Task: estimate the DFT (r2SCAN) result for Hf3Ta2Si3B [P6_3/mcm, no. 193].
Answer: shear modulus 138 GPa and Young's modulus 334 GPa

Q: What does DFT (r2SCAN) give for Dy2Au2In [P4/mbm, no. 127]?
A: The bulk modulus is 92 GPa.

Task: estimate the r²SCAN+rVV10 result for the Cu2MgGeTe4 (112) surface [I-42m, no. 121] (remark: may be polar).
Answer: surface energy 0.51 J/m2

Q: What does DFT (r2SCAN) give for CaPd2Cd [I4/mmm, no. 139]?
A: The shear modulus is 28 GPa and the Young's modulus is 75 GPa.

Task: estimate the r²SCAN+U result for dolomite-type MnSn(BO3)2.
Answer: formation energy -2.38 eV/atom

Task: estimate the DFT (r2SCAN) result for the (001) surface of La5AuTe4 [I4/m].
Answer: surface energy 0.51 J/m2

Q: What does hybrid DFT (HSE06) give for Si5C2N4 [Cm, no. 8]?
A: The volume is 10.4 Å³/atom.

Task: estimate the DFT (r2SCAN) result for RbBaYWO6 [P4_2/mmc, no. 131].
Answer: shear modulus 85 GPa and Young's modulus 214 GPa